{"formula": "H-terminated Si(111) (one H per top-layer Si atom)", "case": "O atom (in C5H9O2; bonded to H and C; donating an H bond to O) of reacted acetylacetone (enol) (turned into C5H9O2 (with H from the slab, on Si)), areal coverage of 0.87 per square nanometer", "xc": "r²SCAN ΔSCF on r²SCAN+rVV10 geometries", "remark": "other products may be lower", "O 1s XPS peak position on a binding-energy scale zeroed at the adsorbate-free surface's vacuum level and calibrated with one measured line [eV]": 537.38}
{"formula": "COOH adsorbed on a (0001) ruthenium surface already carrying 1.9 ethylcyclopentadienyl ligands per square nanometer", "case": "slab area 1.59 × 10⁻¹⁴ cm² per cell", "xc": "rev-vdW-DF2", "remark": "this method missed its lab check on clean surfaces; the clean surface's cell may differ in width", "ΔE_ads relative to the clean surface (positive = weaker adsorption) [eV]": 0.01}
{"formula": "gaseous AsEt2⁺", "case": "singlet, cation of: diethylarsenic", "xc": "ωB97X-D3(BJ)", "Hirshfeld charge of the arsenic atom [e]": 0.51, "least positive Hirshfeld charge on one ethyl ligand [e]": 0.14, "most positive Hirshfeld charge on one ethyl ligand [e]": 0.34}
{"formula": "an isolated pair of neutral Hf and Ta atoms", "case": "lowest electronic state found, the interaction energy over the bare nuclei's repulsion", "xc": "scalar-relativistic r²SCAN", "remark": "not checked against measurements", "screening function χ at an internuclear separation of 0.9 Å": 0.00514, "screening function χ at an internuclear separation of 1 Å": 0.00336}
{"formula": "reaction Sc(MeCp)2* + H* → Sc(MeCp)* + MeCpH* on Al/Sc-terminated Al3Sc(111)", "case": "MeCpH: 1-methylcyclopentadiene", "xc": "r²SCAN+rVV10//rev-vdW-DF2", "remark": "this method puts whole depositions too far uphill", "reaction energy with each species adsorbed separately [eV]": 0.68}
{"formula": "the gas-phase reaction Al(N(CH3)2)3 → Al(CH3NCH2)(N(CH3)2)2 + H", "xc": "RPBE//PBE0-D3(BJ)", "remark": "not checked against measurements", "enthalpy of reaction at 298 K [kJ/mol]": 346.9}
{"formula": "Ge (Fd-3m) with Te on 3.12% of the Ge sites (1.4×10²¹ cm⁻³)", "case": "periodic array of neutral dopants, at the undoped r2SCAN lattice", "xc": "r2SCAN", "remark": "not checked against measurements; rough, as the carriers share unlike valleys", "theoretical change in Eg due only to the lattice strain from the dopants [eV]": -0.097}
{"formula": "CoSi2", "sg": "Fm-3m", "case": "B on Si's site", "xc": "r2SCAN", "remark": "not checked against measurements", "relative formation energy of B (most stable site = 0) under extreme Co-rich conditions, at which a native defect forms at no energy cost [eV]": 0.80, "relative formation energy of B (most stable site = 0) under extreme Si-rich conditions, at which a native defect forms at no energy cost [eV]": 2.21, "formation energy relative to the most stable B site, at the midpoint of the chemical potential range [eV]": 1.51}
{"formula": "amorphous In-Ga-Zn oxide (In:Ga:Zn = 2:1:3)", "case": "O atom (bonded to 2 In and 1 Ga; 3.90 Å from the defect) at interstitial H (charge -1; as a hydroxyl; nearest metals Zn at 2.3 Å, Zn at 2.4 Å, Zn at 2.5 Å, In at 2.5 Å and Zn at 2.7 Å)", "xc": "LAK on r²SCAN geometries", "remark": "such values missed their lab check; a learned potential made the glass; it may ionize in a larger cell; metals trap two of the electrons, and in HSE06 such forms are almost never as stable as charge +1; includes a lasting rearrangement of the glass", "C_Q (e²qQ/h) of ¹⁷O [MHz]": 4.83}
{"formula": "Si(Hf) substitutional point defect at the 180° domain wall with (110) wall plane in FE orthorhombic Pca2_1 Hf0.5Zr0.5O2", "case": "with the tetragonal pattern reversed and the polar layers in register, cations ordered in planes that alternate along c, charge 0, defect at (0, 0, 0) of the non-polar parent's cell, one defect per 74 Å² of wall", "xc": "r²SCAN+rVV10", "remark": "not checked against measurements; the wall is held partway through a step, so it depends on the defects' spacing", "Eb to the domain wall (positive if attractive) [eV]": 0.379}
{"formula": "gaseous ZrCpH", "case": "name: (cyclopentadienyl)hydridozirconium", "xc": "ωB97M-V//ωB97X-D3(BJ)", "spin degeneracy of the electronic ground state": 3}
{"formula": "a-In–Ga–Zn–O with cation ratio In:Ga:Zn = 1:4:1", "case": "O atom (neighbours Ga at 1.83 Å (which has 4 O), Ga at 1.86 Å (4 O); H at 2.22 Å; 2.22 Å from the defect) at interstitial H (charge 0; as H on metal; nearest metals Zn at 1.7 Å, Ga at 2.1 Å, Ga at 2.6 Å, Ga at 2.7 Å and Ga at 3.1 Å)", "xc": "LAK on r²SCAN geometries", "remark": "a learned potential made the glass; this form is never the stable one in HSE06", "s contribution to the local spin moment in the PAW sphere [electrons]": 0.004, "p-electron spin moment of the atom within its PAW sphere [electrons]": 0.082}